DFT results

With derived from DFT (r²SCAN), we obtain for CdGeP₂ chalcopyrite a band gap of the r2SCAN starting point for G0W0 of 1.25 eV.
Calculations on YSb₃Te₆ [R3m] with r2SCAN meta-GGA yield a net magnetic moment μ of 0.00 μ_B/atom.
Calculations on FeAl₆ [Cmcm] with r2SCAN meta-GGA yield a volume per atom of 14.7 A^3/atom.
With r2SCAN meta-GGA, we obtain for Ga2SbAs [I-42d] a volume per atom of 25.6 A^3/atom.
Calculations on Si₂BP [Cc] with r²SCAN+rVV10 yield an E_form of -0.13 eV atom⁻¹.
With r2SCAN meta-GGA, we obtain for InGeS₃ [P3̄1m] a net magnetic moment μ of 0.00 μ_B/atom.
With r²SCAN+DMFT at 600 K, paramagnetic, we obtain for Sr4Nb5O15 [C2/m] a m*/m_DFT from DMFT of 1.17, a linear specific-heat coefficient γ (DMFT, per f.u.) of 15.4 mJ/(mol K²), a DMFT instantaneous local magnetic moment of 1.421 μB, a DMFT local moment m_loc on long timescales of 0.11 μB and a DMFT gap in the paramagnetic phase of 0.0 eV.
With linear response in r²SCAN, we obtain for TiNb₂C₂ [C2/c] an electron-phonon mass enhancement parameter λ at the r2SCAN level of 0.71.